DFT results

| crystal | system | method | remark | result |
|---|---|---|---|---|
| N_O in a-InGaZnO4 (cooling rate 3 K/ps) | site: O, original bonds: O–In 2.06 Å, O–In 2.09 Å, O–In 2.10 Å | DD-PBE0 | a learned potential made the glass; not checked against measurements, and a related check on crystals missed; a single hole may be bound too weakly; one site in one model | U_eff 0.86 eV |
| O-vacancy defect near the SiO2–4H-SiC(1-100) interface | within a-SiO2, 1.2 Å beyond interface 2, first shell of 2 Si | DFT-HSE06 | one site in one model; this method missed its lab check | effective correlation energy U_eff at charge state +1 -0.16 eV |